Calculated properties

At the r²SCAN0 level, CdLu2O4 (space group Fd-3m) shows a clamped-ion dielectric permittivity ε(∞) of 3.56, a lowest zone-centre optical mode frequency of 61 cm⁻¹ and a frequency of the highest optical mode at the Γ point (LO–TO splitting included) of 612 cm⁻¹.
According to r²SCAN+rVV10, the (100) CaN10Si7 surface (space group Pc) has a surface formation energy of 1.75 J/m².
According to r²SCAN+rVV10, CdCu2Se2SiTe2 (space group Fmm2) has a lattice thermal conductivity κ_a at 300 K from r2SCAN BTE calculations of 3.44 W/mK, a BTE-calculated b-direction phonon thermal conductivity κ_ph at 300 K in r2SCAN of 3.35 W/mK, a lattice thermal conductivity along [001] at 300 K obtained by solving the BTE with r2SCAN force constants of 2.79 W/mK, a r2SCAN BTE mean free path Λ_50 at 50% thermal conductivity accumulation at 300 K of 98.9 nm, a κ_L (avg., isotopically pure, 300 K, r2SCAN-BTE) of 3.22 W/mK and a τ_4ph⁻¹/τ_tot⁻¹ for heat-carrying modes (r2SCAN-BTE, T = 300 K) of 17.1 %.
According to Boltzmann equation in r²SCAN+rVV10, Ag2CdSnTe2Se2 (space group Fmm2) has a relative coherence contribution to the lattice thermal conductivity at 300 K (BTE, r2SCAN) of 18.93 % and a r2SCAN+vdW average phonon linewidth-to-frequency ratio at 300 K of 8.0 %.
At the r²SCAN+U level, the (010) double perovskite MnMoO6Sr2 surface (space group P2_1/c) shows an E_vac − E_VBM of 4.83 eV.
According to r²SCAN+U, Nb4O12SrV (space group P1) has a mean free path at which the normalized cumulative κ_ph reaches 0.5 at 300 K in r²SCAN+U BTE calculations of 25.7 nm and a four-phonon contribution to the total scattering rate of heat-carrying phonons at 300 K (BTE, r2SCAN+U) of 5.9 %.
At the r²SCAN+rVV10 level, LaS6Y3 (space group P2_1/m) shows a magnetic moment per atom of 0.00 μB per atom.
According to Boltzmann equation in r²SCAN+U, with Bi's mass set to 138.9, Bi2MgMnO6 (space group R3) (temperature: 300, grain: 50, mass of: Bi, mass: 138.9) (remark: without scattering by spins) has an orientation-averaged phonon thermal conductivity at 300 K from the Boltzmann transport equation using r²SCAN+U and a modified mass for one element of 3.97 W/mK, a κ_L along the highest-κ_L direction with one element's mass modified (BTE, r²SCAN+U, 300 K) of 4.06 W/mK, a lowest directional κ_L at 300 K (r2SCAN+U, phonon BTE, one element's mass altered) of 3.93 W/mK, a lattice thermal conductivity anisotropy ratio κ_max/κ_min at 300 K (BTE, r2SCAN+U, one element's mass changed) of 1.03, a mean lattice thermal conductivity κ_l at 300 K with all elements monoisotopic and one assigned a different mass (Boltzmann transport, r2SCAN with a Hubbard U) of 3.97 W/mK and an a-axis lattice thermal conductivity at 300 K (BTE, r2SCAN+U, atomic mass of one element modified) of 3.93 W/mK.